First-principles data

## Cd7HgS2Se6 (P3m1), neutral S vacancy (next to 4 Cd), 32-atom cell, from the pure elements
SevenNet-0+D3(BJ) (machine-learned potential) results
defect formation energy: 2.79 eV

## Hf2Pt9Pd (P4/mmm), neutral palladium-on-hafnium antisite, 24 atoms per supercell, pure elements as reference
r2SCAN-L results
remark: doubtful: it includes the strain energy of another functional's geometry
defect formation energy: 4.16 eV

## In2NAs (P1), neutral missing indium atom (site 6 of 6), 24 atoms per supercell, pure elements as reference
SOGGA11 results
remark: doubtful: it includes the strain energy of another functional's geometry
defect formation energy: 3.80 eV

## Al4P3As (Amm2), neutral P vacancy (site 2 of 4), 32-atom cell, from the pure elements
SevenNet-0 (machine-learned potential) results
defect formation energy: 3.74 eV

## Ti2Rh (Cmcm), neutral Ti vacancy (next to 6 Rh and 8 Ti), 36-atom cell, Ti-rich
BEEF-vdW results
remark: doubtful: it includes the strain energy of another functional's geometry
defect formation energy: 2.27 eV

## SnPtS4 (P-3m1), neutral tin interstitial, 36 atoms per supercell, pure elements as reference
PET-OMat-S+D3(BJ) (machine-learned potential) results
defect formation energy: 0.78 eV

## Fe2Pt5Ni5 (C2/m), neutral missing platinum atom (next to 2 Fe, 7 Ni and 3 Pt), 36 atoms per supercell, pure elements as reference
SOGGA results
remark: doubtful: it includes the strain energy of another functional's geometry
defect formation energy: 2.48 eV

## K2LiSb (Cmcm), neutral lithium interstitial, 32 atoms per supercell, pure elements as reference
r²SCAN results
defect formation energy: 1.01 eV

## Mg2ScTi3S8 (R-3m), neutral Sc-on-Ti antisite, 28-atom cell, from the pure elements
r²SCAN results
defect formation energy: -1.59 eV

## Ga4PAsSb2 (R3m), neutral arsenic-on-gallium antisite (next to 3 P and 1 Sb), 32 atoms per supercell, pure elements as reference
r²SCAN results
defect formation energy: 1.87 eV

## GaAl5P4As2 (Cm), neutral Ga-on-As antisite (next to 2 Al and 2 Ga), 36-atom cell, from the pure elements
PET-OMat-S (machine-learned potential) results
defect formation energy: 2.62 eV

## CrTi3C3N (Cm), neutral missing nitrogen atom, 32 atoms per supercell, pure elements as reference
HSE06 results
remark: doubtful: it includes the strain energy of another functional's geometry
defect formation energy: 3.18 eV

## AcYTl2Se4 (P2/m), neutral thallium-on-actinium antisite, 32 atoms per supercell, pure elements as reference
r2SCAN-L results
remark: doubtful: it includes the strain energy of another functional's geometry
defect formation energy: 5.40 eV

## V2Co2Au (P4/mbm), neutral missing gold atom, 30 atoms per supercell, pure elements as reference
r²SCAN results
defect formation energy: 1.95 eV

## LaPdNi4 (Cmmm), neutral Ni vacancy (8-fold site), 36-atom cell, from the pure elements
MACE-MPA-0 (machine-learned potential) results
remark: doubtful: a label or description may not fit the structure that was computed
defect formation energy: 1.44 eV

## MgPb2S2Se (P3m1), neutral missing lead atom (next to 3 S and 3 Se), 24 atoms per supercell, pure elements as reference
MACE-MPA-0 (machine-learned potential) results
defect formation energy: 1.58 eV

## PbCd3SeTe3 (Pmm2), neutral missing lead atom, 32 atoms per supercell, pure elements as reference
HSE06 results
defect formation energy: 1.78 eV

## GdCo2Si2 (I4/mmm), neutral nitrogen interstitial defect, 40 atoms per supercell, pure elements as reference
GGA-PBEsol results
defect formation energy: -0.43 eV

## Sc4Ir3Ag (R-3m), neutral iridium-on-silver antisite, 32 atoms per supercell, pure elements as reference
r2SCAN+SOC results
remark: doubtful: it includes the strain energy of another functional's geometry
defect formation energy: -1.41 eV

## Pt9Sn2Bi (P4/mmm), neutral bismuth-on-platinum antisite (site 4 of 4), 24 atoms per supercell, pure elements as reference
r2SCAN+SOC results
remark: doubtful: it includes the strain energy of another functional's geometry
defect formation energy: 2.42 eV

## LiSbS2 (R-3), neutral S vacancy (6-fold site), 48-atom cell, from the pure elements
PBEsol+D3(BJ) results
defect formation energy: 1.97 eV

## Sc3InGa2N6 (Amm2), neutral missing gallium atom (site 2 of 2), 24 atoms per supercell, pure elements as reference
HSE06 results
remark: doubtful: it includes the strain energy of another functional's geometry
defect formation energy: 6.35 eV

## Y2AuZn (P4/mmm), neutral yttrium-on-zinc antisite, 32 atoms per supercell, pure elements as reference
LDA results
remark: doubtful: it includes the strain energy of another functional's geometry
defect formation energy: 1.22 eV

## InGaBAs3 (P1), neutral missing indium atom (site 2 of 2), 24 atoms per supercell, pure elements as reference
r2SCAN+D3(BJ) results
remark: doubtful: it includes the strain energy of another functional's geometry
defect formation energy: 2.25 eV